First-principles data

CH$_3$CH(ads) → CH$_2$CH(ads) + H(ads) on CoSi(100) with mixed Co/Si termination by harmonic transition-state theory on optB88-vdW//rev-vdW-DF2 (remark: the same calculation in rev-vdW-DF2 missed its lab check on barriers) → log10 of the forward rate constant in s⁻¹ (200 °C) 10.9, log10 of the forward rate constant in s⁻¹ (300 °C) 11.3, log10 of the forward rate constant in s⁻¹ (400 °C) 11.6, log10 of the backward rate constant in s⁻¹ (300 °C, per site at unit coverages) 9.7
tetragonal BaAuSn$_3$ in I4mm, #107, r2SCAN-optimized geometry by HSE06 + Boltzmann transport with a constant mean free path (remark: the same calculation in r2SCAN missed its lab check; so anisotropic that a polycrystal's value can lie far from the mean) → ordinary weak-field Hall coefficient at 295 K (negative if electron-like) (field along a) 15.1 ×10⁻¹⁰ m³/C, ordinary weak-field Hall coefficient at 295 K (negative if electron-like) (field along c) 8.56 ×10⁻¹⁰ m³/C, ordinary weak-field Hall coefficient at 295 K (negative if electron-like) (averaged over directions) 12.9 ×10⁻¹⁰ m³/C
amorphous Al2O3 between TiN(001) electrodes with 5.2 more O per nm², O atom (bonded to 3 Al at 1.76 to 2.13 Å; 3.8 Å into the amorphous Al2O3 from the electrode's outer plane) in a stack by r2SCAN ΔSCF (remark: atoms' shifts narrowly missed their lab check; one small model of the interface; the stack has a lower, rebuilt form; the oxide's binding energies are probably too high) → core-level O 1s binding energy (from the Fermi level, calibrated to one measured line) 530.54 eV
MoO(NH)(OH)Cl* → MoO(OH)Cl* + NH* on the Mo/N-terminated β-Mo$_2$N(001) surface by RPBE//rev-vdW-DF2 (remark: this method puts whole depositions too far uphill) → reaction energy (each species adsorbed separately) 0.42 eV
cubic C in Fd-3m, #227, K interstitial, most stable configuration on the diffusion path by HSE06 (remark: a doubtful electronic state; the same calculation in r2SCAN missed its lab check) → relaxation volume (charge +1, Fermi level at the valence band top) 17.7 Å³, relaxation volume (charge +1, Fermi level at the conduction band bottom) 18.6 Å³
initially bare amorphous InGaZnO4, after adsorbing 7.7 HBr per nm², removal of one surface atom as H2O(g), 1.16 nm² cell by RPBE//r2SCAN+rVV10 (remark: not checked against measurements; a rebuilt layer, which a real surface needn't reach; an upper bound; one patch of a glass that a learned potential made) → removal energy (at the easiest site found, with any ligands taken from the surface) 1.40 eV
silanol-terminated α-quartz SiO$_2$(0001) slab (geminal SiOH: 9.7 nm⁻²), Zr atom (bonded to 4 Cl, and to 2 O of the surface) of intact adsorbed ZrCl4, surface coverage 0.70 nm⁻² by r2SCAN+rVV10 → shortest bond length Zr-Cl 2.33 Å, longest bond length Zr-Cl 2.46 Å, shortest bond length Zr-O (to the surface) 2.33 Å, longest bond length Zr-O (to the surface) 2.42 Å, height above the adsorbate-free surface's top heavy atom 1.8 Å
β-Si$_3$N$_4$ (0001) with surface densities of 6.0 nm⁻² for NH$_2$ and 6.0 nm⁻² for NH, B atom (bonded to 3 F, and to N of the surface) of intact adsorbed BF3, surface coverage 0.67 nm⁻² by r2SCAN ΔSCF on r2SCAN+rVV10 geometries (remark: its lab check passed, but had no case like this) → core-level B 1s binding energy (from the vacuum level of the adsorbate-free surface, calibrated to one measured line) 197.65 eV
an extra Al atom in amorphous TiN, relaxed from the largest voids, mean over sites by RPBE on r2SCAN geometries (remark: the same calculation in r2SCAN missed its lab check; a learned potential made the glass; the glass settled further at some sites; other atoms move most in some hops; some hops don't start from their lowest state; single hops understate the barrier to diffusion) → barrier of the easiest single hop 1.45 eV, solution energy at the easiest hop's saddle (against bulk Al) 2.10 eV
amorphous ternary oxide containing indium and gallium in a mole ratio of 1 to 5, O atom (bonded to 3 Ga; 3.12 Å from the defect) at an O vacancy (charge 0; the missing O was bonded to 3 Ga; nearest metals Ga at 1.5 Å, Ga at 1.6 Å, Ga at 2.2 Å, Ga at 3.5 Å and Ga at 3.9 Å) by LAK on r2SCAN geometries (remark: such values missed their lab check; a learned potential made the glass) → quadrupole coupling C_Q of ¹⁷O 4.17 MHz
vacuum-separated HfO$_2$ (111) slab containing 4 cation planes and constructed from the nonpolar orthorhombic structure (space group Pbcn), indices based on a 4.9 × 5.7 × 5.2 Å unit cell, bare surfaces by r2SCAN+rVV10 (remark: not checked against measurements; it may have no barrier to the lower form; only metastable) → mean bond length of O bound to 2 cations (at the surface) 1.98 Å, mean Bader charge of O bound to 2 cations (at the surface) -1.26 e, mean bond length of O bound to 3 cations (at the surface) 2.12 Å, mean Bader charge of O bound to 3 cations (at the surface) -1.35 e
Si(100)-(2×1), with one Cl on each dimer atom, etch step (*Si)2(*SiCl)SiCl + Cl2(g) → (*Si)2SiCl2 + *SiCl2 (Cl2 breaking the Si-Si dimer bond), 1.18 nm² cell by rev-vdW-DF2//r2SCAN+rVV10 (remark: not checked against measurements) → adsorption energy before reaction (negative if bound) -0.16 eV, reaction energy (from the separated reactants to the product) -1.43 eV
cubic Ni$_3$Si in Pm-3m, #221, chlorine displaced off-center from the nickel lattice site by RPBE (remark: not checked against measurements) → formation energy relative to that of Cl's most stable site (extreme Ni-rich limit, where a native defect costs no energy) 1.70 eV, formation energy relative to that of Cl's most stable site (extreme Si-rich limit, where a native defect costs no energy) 0.00 eV, formation energy relative to that of Cl's most stable site (chemical potentials midway between their two extremes) 0.62 eV
reaction CHCHCCH* + O* → CHCCHC* + OH* on the Ru(10-15) surface by harmonic transition-state theory on RPBE//rev-vdW-DF2 → log10 of the forward rate constant in s⁻¹ (200 °C, per site at unit coverages) 0.0, log10 of the forward rate constant in s⁻¹ (300 °C, per site at unit coverages) 2.3, log10 of the forward rate constant in s⁻¹ (400 °C, per site at unit coverages) 3.9, log10 of the backward rate constant in s⁻¹ (300 °C, per site at unit coverages) 3.2
amorphous multicomponent oxide with In, Ga and Zn cations in a mole ratio of 2:1:2, O atom (bonded to 3 In and 1 Zn; 3.23 Å from the defect) at an O vacancy (charge 0; the missing O was bonded to 1 In and 3 Zn; nearest metals Zn at 1.5 Å, Zn at 1.6 Å, In at 2.0 Å, Zn at 3.1 Å and Ga at 3.6 Å) by r2SCAN (remark: such values missed their lab check; a learned potential made the glass) → quadrupole coupling C_Q of ¹⁷O -1.71 MHz, field-gradient asymmetry η 0.46
polar orthorhombic ZrO$_2$ (space group 29) with cation-site Mg at 3.12% and compensating O vacancies on 1.56% of the O sublattice, (111) thin film under -2% epitaxial strain, equal biaxial, one Zr$_{31}$MgO$_{63}$ SQS supercell, single-domain, Cartesian 1 along the longest lattice vector of the polar cell, 3 along +P with fluorite as the zero of polarization by LDA (remark: not checked against measurements) → elastic constant C44 83 GPa, elastic constant C55 91 GPa, elastic constant C66 125 GPa
zincblende GaAs in F-43m, #216, P interstitial, defect charge +1, carrier-phonon scattering not included by r2SCAN + T-matrix and Boltzmann transport (remark: this method missed its lab check on dopants that give free carriers; the defect's scattering is probably a little low) → lattice thermal conductivity at 300 K (1e17 defects/cm³) 42.4 W/(m K), lattice thermal conductivity at 300 K (1e18 defects/cm³) 41.1 W/(m K), lattice thermal conductivity at 300 K (1e19 defects/cm³) 33.4 W/(m K), lattice thermal conductivity at 300 K (1e20 defects/cm³) 17.2 W/(m K), lattice thermal conductivity at 300 K (1e21 defects/cm³) 5.92 W/(m K)
C on O's site in a stack of amorphous SiO2 between Mo(110) electrodes with 1.8 more O per nm², 1.4 Å from the electrode's outer plane at interface 1, at a site bonded to 2 Mo + 1 Si, 8.9×10¹³ per cm² by HSE06 (remark: one site in one model; includes a wider rearrangement of the stack; not checked against measurements) → formation energy at the electrode's Fermi level (against graphite and O2 molecules) 3.43 eV
protonolysis reaction MoOCl$_4$(g) + HI(g) → MoOCl$_3$I(g) + HCl(g) by transition-state theory with Eckart tunneling on PBE0-D3(BJ)//ωB97X-D3(BJ) (remark: the same calculation in ωB97M-V missed its lab check on rates) → log10 of the rate constant in cm³ molecule⁻¹ s⁻¹ (100 °C, high-pressure limit) -19.5, log10 of the rate constant in cm³ molecule⁻¹ s⁻¹ (200 °C, high-pressure limit) -18.1, log10 of the rate constant in cm³ molecule⁻¹ s⁻¹ (300 °C, high-pressure limit) -17.2, log10 of the rate constant in cm³ molecule⁻¹ s⁻¹ (400 °C, high-pressure limit) -16.6
gas-phase reaction Sn(NEt2)2 → Sn(NEt2) + NEt2 by a collision-limit estimate on CCSD(T)//PBE0-D3(BJ) (remark: not checked against measurements) → log10 of an upper bound on the high-pressure rate constant in s⁻¹ (200 °C) -7.2, log10 of an upper bound on the high-pressure rate constant in s⁻¹ (300 °C) -2.4, log10 of an upper bound on the high-pressure rate constant in s⁻¹ (400 °C) 0.9
the reaction RhF* → Rh* + F* on Rh(111) by r2SCAN+rVV10//rev-vdW-DF2 (remark: the same calculation in rev-vdW-DF2 missed its lab check; the slab's lower magnetic state isn't used) → activation barrier from the adsorbed reactant 0.70 eV
vacant N site near the interface of Si$_3$N$_4$ on both polar faces of GaN, interface 1, GaN (0001) (Ga face)/amorphous Si$_3$N$_4$, d = 3.4 Å into the Si$_3$N$_4$, site bonded to 3 Si atoms by HSE06 (remark: one site in one model; this method missed its lab check) → isotropic Si-29 hyperfine coupling of the atom with the most spin (charge state 0) -382.2 MHz
amorphous multicomponent oxide with In, Ga and Zn cations in a mole ratio of 1:1:4, hydroxyl's O at interstitial H (charge +1) by LAK with a full core hole on r2SCAN geometries (remark: such values missed their lab check; a learned potential made the glass; some sites include a lasting rearrangement of the glass) → onset of the O K-edge absorption (where the cross-section reaches 0.25 Mb, with 1 eV broadening, calibrated to ZnO's measured peak, mean over the 3 sites where it's bonded to 3 Zn) 533.72 eV, centroid of the O K-edge absorption (over 528 to 548 eV, with 1 eV broadening, calibrated to ZnO's measured peak, mean over 15 sites) 539.47 eV, centroid of the O K-edge absorption (over 528 to 548 eV, with 1 eV broadening, calibrated to ZnO's measured peak, lowest of 15 sites) 539.20 eV, centroid of the O K-edge absorption (over 528 to 548 eV, with 1 eV broadening, calibrated to ZnO's measured peak, highest of 15 sites) 539.86 eV, scatter (1σ) of the centroid of the O K-edge absorption (over 15 sites) 0.20 eV, centroid of the O K-edge absorption (over 528 to 548 eV, with 1 eV broadening, calibrated to ZnO's measured peak, mean over the 3 sites where it's bonded to 1 Ga and 2 Zn) 539.64 eV
gaseous Me2CO, name: acetone by ωB97X-D3(BJ) → shortest C-H bond length 1.089 Å, longest C-H bond length 1.094 Å, C-C bond length 1.514 Å, C-O bond length 1.208 Å